Simulation summary

| crystal | system | theory | remark | result |
|---|---|---|---|---|
| vapour-phase ligand metathesis Pt(CH3)2(1,5-C8H12) + SiH(CH3)3 → PtH(CH3)(1,5-C8H12) + Si(CH3)4 | cod: 1,5-cyclooctadiene | ωB97M-V//ωB97X-D3(BJ) | not checked against measurements | ΔH_rxn at 298 K -43.4 kJ/mol; Gibbs free energy change for the reaction at 100 °C and 1 bar -42.8 kJ/mol; Gibbs free energy change for the reaction at 200 °C and 1 bar -42.8 kJ/mol; Gibbs free energy change for the reaction at 300 °C and 1 bar -42.8 kJ/mol; Gibbs free energy change for the reaction at 400 °C and 1 bar -42.8 kJ/mol |
| gas-phase protolysis Ti(NH2)CpCl2 + NH3 → Ti(NH2)2CpCl + HCl | - | PBE0-D3(BJ)//ωB97X-D3(BJ) | the same calculation in ωB97M-V missed its lab check on transition metals' reaction enthalpies | ΔH_rxn at 298 K 94.8 kJ/mol |
| the gas-phase protolysis TaCl4F + HF → TaCl3F2 + HCl | - | PW6B95-D3(BJ)//ωB97X-D3(BJ) | the same calculation in ωB97M-V missed its lab check on transition metals' reaction enthalpies | ΔH_rxn at 298 K -33.4 kJ/mol |
| exchange reaction SiHCl3(g) + BBr3(g) → SiHBrCl2(g) + BBr2Cl(g) | - | PW6B95-D3(BJ)//ωB97X-D3(BJ) | not checked against measurements | ΔH_rxn at 298 K -5.0 kJ/mol |